Calculated properties

| Crystal | Symmetry | System | Theory | Remark | Result |
|---|---|---|---|---|---|
| gaseous NbOF | - | name: fluorooxoniobium | binary-encounter-Bethe (BEB) theory on G0W0 levels//ωB97X-D3(BJ) | not checked against measurements | total electron-impact ionization cross section at 8 eV 0.00359 Å²; total electron-impact ionization cross section at 10 eV 0.382 Å²; total electron-impact ionization cross section at 12 eV 0.767 Å²; total electron-impact ionization cross section at 15 eV 1.66 Å²; total electron-impact ionization cross section at 20 eV 3.36 Å²; total electron-impact ionization cross section at 30 eV 5.51 Å² |
| SiOₓ (amorphous, x = 1.75, cell formula Si40O70) | - | reaction Si-O + HBr → Si-Br + H-O of one molecule with one Si-O bond, one typical bond, r = 1.62 Å, θ(Si–O–Si) = 127°, nearest neighbors of attacked Si: 4 O, of leaving O: 2 Si | r2SCAN+rVV10 | this method missed its lab check on reaction energies; the glass is a bond-switching model; the attacked bond doesn't fully break | reaction energy (from the free gas and the empty glass, negative if favourable) 1.35 eV |
| nitrogen on the oxygen site near the interface of a-HfO2 on a-InGa3Zn2O8 | - | 1.1 Å deep in the a-HfO2 layer measured from interface 1, bonded to 3 Hf | HISS | one site in one model; a metastable level in HSE06; the same calculation in HSE06 missed its lab check | transition level above valence band of amorphous InGa3Zn2O8 (0/-1) 2.79 eV |
| HF-induced B–O bond rupture in aqueous solution for the borosilicate glass model BF2-OSi(OH)3 | - | 3 extra explicit H2O, [etchant] = 1 M, associative pathway | PBE0-D3(BJ)/SMD//B3LYP-D4 | this method missed its lab check | Gibbs energy of the product complex relative to the separated reactants (25 °C) -42.8 kJ/mol |
| In-site-doped InP (F-43m) with 6.1×10²⁰ Hg atoms per cm³ (3.12% of that sublattice) | - | without spin-orbit coupling, r2SCAN+rVV10 cell size and shape kept as before doping, periodically spaced neutral dopants | LAK on r2SCAN geometries | the same calculation in HSE06 missed its lab check | rise of the absorption edge (undoped host with as many holes in rigid bands) 0.315 eV; optical effective mass (undoped host with as many holes in rigid bands) 0.551 m_e; unscreened plasma energy (undoped host with as many holes in rigid bands) 1.24 eV |
| amorphous InGaO_x (In/Ga = 3/1) | - | In atom (neighbours O at 2.05, 2.13, 2.21 and 2.33 Å; H at 1.79 Å; nearest metal In at 3.14 Å; 1.79 Å from the defect) at interstitial H (charge -1; as H on metal; nearest metals In at 1.8 Å, Ga at 2.1 Å, In at 2.7 Å, In at 2.9 Å and In at 3.3 Å) | DFT-r2SCAN | such values missed their lab check, which had only other elements; a learned potential made the glass; usually not the lowest form at this charge; the sign means little, as η is near 1 | quadrupole coupling C_Q of ¹¹⁵In 373 MHz; field-gradient asymmetry η 0.95 |
| titanium aluminide (TiAl) | #123 | Cl bound to the Al vacancy | r2SCAN+rVV10 on rescaled r2SCAN geometries | not checked against measurements; run without spin, though r2SCAN would give the crystal moments | log10 of the vacancies per host atom needed to trap half of the Cl (100 °C) -48.4; log10 of the vacancies per host atom needed to trap half of the Cl (400 °C) -27.2; log10 of the vacancies per host atom needed to trap half of the Cl (800 °C) -17.4 |
| antipolar orthorhombic (Pbca) Hf0.25Zr0.75O2 with Al on 6.25% of the cation sites and compensating vacancies on 1.56% of the O sites | - | stress-free, one quasi-random Zr23Hf7Al2O63 cell | r2SCAN+rVV10 | not checked against measurements | shortest edge of the pseudocubic cell 5.010 Å; middle edge of the pseudocubic cell 5.069 Å; longest edge of the pseudocubic cell 5.219 Å |
| free-standing (111) slab of polar orthorhombic (Pca21) ZrO2 with 6 cation layers | - | polar axis c, with 1 × (OH⁻ added on the positive face and H⁺ added on the negative face), doped with 1 La for Zr and 1 interstitial H per 46 Å² cell, dopants in the outermost cation layer at the polarization's positive face | r2SCAN+rVV10 | not checked against measurements | mean effective coordination number of La 6.0; mean bond length of La 2.429 Å; mean Bader charge of La 2.19 e; shortest distance from La to H 4.11 Å; mean change in the bond vectors far from the dopants 0.00 Å |
| silicon carbide (SiC) | #216 | Se_Si at the ISF on the (111) plane, charge q = 0, vs. the same site in the bulk crystal | HSE06 on r2SCAN geometries (VASP) | not checked against measurements; the charge may not stay on the guest; a lower structure may be missing | site energy (0.3 Å from the fault's middle towards the cation face, in hexagonal stacking) -0.085 eV; site energy (2.2 Å from the fault's middle towards the anion face, in hexagonal stacking) 0.212 eV |
| nitrogen on the oxygen site near the interface of a-Al2O3 on a-InGa3Zn2O8 | - | interface 1, depth 1.2 Å into a-Al2O3, CN(Al) = 2, CN(Ga) = 1 | DFT-HSE06 | one site in one model; a metastable level; includes a wider rearrangement of the stack; not converged with the cell's size; this method missed its lab check; includes rebonding | mass-weighted displacement ΔQ between the charge states (+3/+2) 11.0 amu^½ Å |
| the gas-phase oxidative addition Rh(EtCp)(CO) + HBr → RhH(EtCp)Br(CO) | - | - | PBE0-D3(BJ)//ωB97X-D3(BJ) | the same calculation in ωB97M-V missed its lab check on transition metals' reaction enthalpies | reaction enthalpy at 298 K -195.5 kJ/mol |